{"formula": "Zn2SmNd", "sg": "Fm-3m", "xc": "DFT-r2SCAN", "magnetization M [μ_B/atom]": 2.46}